Computed values

| Formula | Space group | Case | Theory | Substitution energy [eV] |
|---|---|---|---|---|
| AlRh₃ | P6₃/mmc | gallium replacing aluminum, 1 in 6 | DFT-LDA | 0.70 |